Relaxed structures from a DFT study of the reaction C11H26NSi* + H2 → C11H27NSi + H* at a full inhibitor layer of (dimethylamino)dimethyl(octyl)silane (bound by SiMe2(nOct)(NMe2) → SiC11H26N* + CH3*; 1.3 per nm²) on bare W(110)

They can include metastable forms and reference structures, such as a clean host or a free molecule. Learned potentials proposed many of the starting structures, and made any amorphous part.

A slab (C24H60N2Si2W84), relaxed in r2SCAN+rVV10 with the first 42 atoms held:
172
Lattice="12.9382 0 0 -5.9863 11.47 0 0 0 30" pbc="T T F"
W 3.862 0.273 6
W 11.586 0.819 6
W 6.373 1.365 6
W 1.159 1.912 6
W 8.883 2.458 6
W 3.669 3.004 6
W -1.545 3.55 6
W 6.179 4.096 6
W 0.965 4.643 6
W 8.69 5.189 6
W 3.476 5.735 6
W -1.738 6.281 6
W 5.986 6.827 6
W 0.772 7.374 6
W 8.497 7.92 6
W 3.283 8.466 6
W -1.931 9.012 6
W 5.793 9.558 6
W 0.579 10.104 6
W -4.635 10.651 6
W 3.09 11.197 6
W 0 0 8.235
W 7.724 0.546 8.235
W 2.51 1.092 8.235
W 10.235 1.639 8.235
W 5.021 2.185 8.235
W -0.193 2.731 8.235
W 7.531 3.277 8.235
W 2.317 3.823 8.235
W 10.042 4.37 8.235
W 4.828 4.916 8.235
W -0.386 5.462 8.235
W 7.338 6.008 8.235
W 2.124 6.554 8.235
W -3.09 7.101 8.235
W 4.635 7.647 8.235
W -0.579 8.193 8.235
W 7.145 8.739 8.235
W 1.931 9.285 8.235
W -3.283 9.832 8.235
W 4.441 10.378 8.235
W -0.772 10.924 8.235
W 3.864 0.273 10.472
W 11.58 0.813 10.47
W 6.384 1.354 10.461
W 1.157 1.917 10.461
W 8.881 2.461 10.474
W 3.658 3.024 10.474
W -1.546 3.551 10.464
W 6.178 4.09 10.484
W 0.963 4.649 10.473
W 8.692 5.194 10.49
W 3.478 5.74 10.471
W -1.737 6.279 10.478
W 5.984 6.814 10.494
W 0.771 7.376 10.467
W 8.504 7.919 10.477
W 3.288 8.472 10.475
W -1.936 9.011 10.483
W 5.795 9.553 10.473
W 0.586 10.107 10.461
W -4.631 10.651 10.482
W 3.086 11.202 10.462
W 0.001 0.018 12.616
W 7.703 0.53 12.626
W 10.27 1.619 12.613
W 5.029 2.219 12.629
W -0.193 2.719 12.633
W 2.337 3.843 12.63
W 10.066 4.354 12.624
W -0.376 5.465 12.628
W 7.361 6.009 12.626
W 2.134 6.567 12.621
W 4.61 7.635 12.637
W -0.563 8.192 12.612
W 1.916 9.283 12.613
W 2.518 1.092 12.69
W 7.554 3.294 12.667
W -3.059 7.084 12.741
W 7.134 8.763 12.67
W -3.317 9.825 12.652
W 4.458 10.383 12.656
W -0.805 10.963 12.652
W 4.848 4.927 12.827
H 1.575 2.497 13.744
C 5.348 8.93 14.346
C -2.525 11.047 14.367
H -2.726 7.374 14.688
H 4.902 9.908 14.697
H -1.454 11.126 14.709
H 3.005 0.528 14.756
H 6.387 8.949 14.773
H 7.174 0.794 14.926
Si 5.521 3.044 14.943
H 8.063 3.468 14.902
H 4.79 8.167 14.924
H -0.808 8.95 15.007
H -2.968 10.244 14.99
H 8.823 1.379 15.123
N 5.006 4.822 15.111
H -0.509 5.261 15.108
H -0.21 2.74 15.277
H 6.958 5.615 15.267
H 12.838 0.074 15.402
H 10.457 3.687 15.374
H 2.96 4.33 15.398
C 7.342 2.882 15.53
C 7.825 1.428 15.577
H 10.761 1.271 15.701
H 3.366 6.028 15.661
C 3.717 5.002 15.809
C 6 5.66 15.793
H 5.672 6.7 15.817
C -1.144 5.261 16.014
Si -2.298 6.742 16.034
H 0.497 8.287 16.012
C -0.479 8.799 16.044
H 1.974 10.263 15.958
C -0.756 2.76 16.238
C -1.775 3.887 16.198
H 3.523 2.205 16.257
H 3.541 10.94 16.295
C 12.466 0.213 16.433
H 4.909 1.125 16.401
C 4.608 2.174 16.366
C 11.529 1.41 16.472
H 7.453 3.359 16.514
H -0.318 9.799 16.472
H 8.651 5.432 16.632
H -4.387 9.934 16.663
C 2.542 10.806 16.725
H 5.903 10.779 16.667
H 6.15 5.325 16.828
H -0.43 5.442 16.833
N -1.481 8.076 16.794
C 7.903 0.713 16.922
H 3.827 4.802 16.882
H 8.358 7.166 16.864
H 2.782 8.124 16.861
H 1.467 0.987 16.981
H 0.002 2.972 17.002
C 9.089 6.364 16.988
H 10.566 3.869 17.119
H 4.876 2.626 17.328
H 4.34 8.808 17.281
C 0.716 0.294 17.38
H 6.909 0.62 17.376
H 11.004 1.428 17.437
H 8.511 1.306 17.616
C -4.629 10.405 17.624
C 3.332 8.614 17.674
C 2.655 9.949 17.975
H -2.583 11.027 17.965
H 9.295 6.247 18.055
H 7.569 9.75 18.101
H -0.081 7.312 18.209
C -1.03 7.871 18.162
H 0.395 0.714 18.343
H 1.657 9.764 18.394
H 3.8 6.695 18.511
C -3.381 10.49 18.487
H -0.862 8.838 18.649
H -1.774 7.329 18.748
H -3.006 9.5 18.737
H 3.216 10.495 18.742
C 3.436 7.665 18.864
H 2.434 7.486 19.272
H -3.588 11.024 19.419
H 5.359 8.37 19.57
C 4.359 8.172 19.966
H 3.99 9.098 20.409
H 4.458 7.44 20.77
